At the r2SCAN+rVV10 level, the ligand transfer F* + AlH(CH3)2 → H* + AlF(CH3)2, which hands H to a top Si atom (originally bonded to 3 O and 1 F) on α-cristobalite SiO₂(101) with 4.9 F atoms per nm² (in-plane supercell area: 1.63 nm2) (remark: not checked against measurements) shows an adsorption energy before reaction (negative if bound) of -0.53 eV, an energy change of reaction, separated reactants to products after desorption of -0.49 eV, an E(adsorbed products) − E(separated reactants) of -1.10 eV and an E_des of the gaseous product of 0.61 eV. According to RPBE//r2SCAN+rVV10, the etch step F2(g) → F (on 1 Ge) + F (on 1 O) (F2 breaking its F-F bond) on bare rutile GeO₂(110) slab (lateral cell size: 1.07 nm²) (remark: not checked against measurements; sensitive to the slab's thickness) has a reactant adsorption energy (negative if bound) of 0.16 eV and a reaction energy from separated reactants to product of -1.61 eV. According to rev-vdW-DF2//r2SCAN+rVV10, the reaction O-H* + WF6 → O-WF5* + HF (first ligand exchange) on α-Al₂O₃(0001), chlorinated, with terminal Cl and bridging OH coverages of 5.1 and 5.1 nm⁻² (computational cell spanning 1.37 nm^2) (remark: not checked against measurements; includes a rearrangement of the surface) has a reactant adsorption energy (negative if bound) of -0.31 eV. At the HSE06-D3(BJ)//r2SCAN+rVV10 level, the reaction GeH3SiH3(g) → GeH3* + SiH3* (dissociative adsorption) at the two atoms of one dimer (bare Si and bare Si) on otherwise Cl-covered Si(001)-2×1 (2.36 nm² cell) (remark: not checked against measurements) shows a reactant adsorption energy (negative if bound) of -0.94 eV and a reaction energy relative to the separated reactants of -2.85 eV. At the rev-vdW-DF2//r2SCAN+rVV10 level, the reaction O-H* + SnBr4 → O-SnBr3* + HBr (first ligand exchange) on amorphous InGaZnO4 with 6.9 OH per nm² (1.16 nm² cell) (remark: not checked against measurements; one patch of a glass that a learned potential made) shows a reactant adsorption energy (negative if bound) of -1.45 eV and an energy of the separated products relative to the separated reactants for the best site identified of -0.35 eV. According to ωB97M-V//r2SCAN+rVV10, the reaction O-La(C5H5)2* + H2O → O-La(C5H5)(OH)* + CpH (co-reactant's ligand exchange; following O-H* + LaCp3 → O-La(C5H5)2* + CpH; the grafted La is bonded to one O and two OH of the surface) on hydroxylated (0001) slab of hexagonal La₂O₃ bearing 10.0 OH per square nanometer of surface (1.20 nm² simulation cell) (remark: not checked against measurements; the reference surface relaxed to a lower form; the surface rearranged as it relaxed) has an adsorption energy before reaction (negative if bound) of -0.94 eV, an energy change on going from the separated reactants to the separated products of 0.26 eV, a reaction energy excluding product desorption (separated reactants to adsorbed products) of -0.38 eV and a product desorption energy of 0.64 eV. According to r2SCAN+rVV10, the reaction AsH2C(CH3)3(g) → AsHC(CH3)3* + H* (dissociative adsorption; AsHC(CH3)3 goes to the Ga atom and H to the As atom) at the two atoms of one dimer (bare Ga and bare As) on clean GaAs(001)-c(4×4)α (the dimer is the middle one of its block, 1.28 nm² cell) (remark: not checked against measurements) has an adsorption energy before reaction (negative if bound) of -1.14 eV and a reaction energy relative to the separated reactants of -0.89 eV. At the rev-vdW-DF2//r2SCAN+rVV10 level, the reaction Ga(C2H5)3(g) → Ga(C2H5)2* + C2H5* (dissociative adsorption; Ga(C2H5)2 goes to the P atom and C2H5 to the In atom) at two bonded surface atoms (bare In and bare P) on clean InP(111)A-(2×2) surface (1.80 nm² simulation cell) (remark: not checked against measurements) shows an adsorption energy before reaction (negative if bound) of -0.80 eV and a reaction energy relative to the separated reactants of -1.31 eV. According to rev-vdW-DF2//r2SCAN+rVV10, the reaction O-H* + WF6 → O-WF5* + HF (first ligand exchange) on hydroxylated bixbyite In₂O₃(111) surface with a bridging OH density of 3.4 nm⁻² (1.78 nm² simulation cell) (remark: not checked against measurements; other bonds change too) has an adsorption energy before reaction (negative if bound) of -1.58 eV, an energy change on going from the separated reactants to the separated products of -0.76 eV, a reaction energy excluding product desorption (separated reactants to adsorbed products) of -1.67 eV and a product desorption energy of 0.91 eV. At the rev-vdW-DF2//r2SCAN+rVV10 level, the reaction Sn(NMe2)4 → Sn(NMe2)3* + NMe2* (dissociative adsorption) on clean w-ZnO(101̄0) (1.34 nm² simulation cell) (remark: not checked against measurements) shows an adsorption energy before reaction (negative if bound) of -3.04 eV and an energy of the product at the best site found, relative to the separated reactants of -3.42 eV. At the RPBE//r2SCAN+rVV10 level, the reaction N-GaMe2* + N2H4 → N-GaMe(NHNH2)* + CH4 (co-reactant's ligand exchange; following N-H* + GaMe3 → N-GaMe2* + CH4; the grafted Ga is bonded to one N and one NH2 of the surface) on (101̄0) surface of GaN with one NH₂ group on each outermost gallium atom and one hydrogen atom on each outermost nitrogen atom (computational cell spanning 0.99 nm^2) (remark: not checked against measurements) shows a reactant adsorption energy (negative if bound) of 0.12 eV, a final-state energy with the by-product desorbed, referenced to the isolated reactants of -0.58 eV, an energy change on going from infinitely separated reactants to surface-bound products, before any desorb of -0.39 eV and a gaseous product desorption energy of -0.20 eV. At the rev-vdW-DF2//r2SCAN+rVV10 level, the etch step (*N)3SiF + FNO(g) → (*N)2SiF2 + *N(NO) (FNO breaking the Si-N back bond) on amorphous Si₃N₄ surface with 4.3 F/nm² and 4.3 NH/nm² (1.16 nm² slab cell, reaction at the Si with starting bonds of 1.58 Å to F and 1.73, 1.77 and 1.80 Å to N, of which the 1.77 Å one is cleaved) (remark: not checked against measurements; one patch of a glass that a learned potential made; one site of one small amorphous model; the surface is metastable, as it has a lower form) shows a reactant adsorption energy (negative if bound) of -0.43 eV and a product energy relative to the separated reactants at the best site found of -1.35 eV.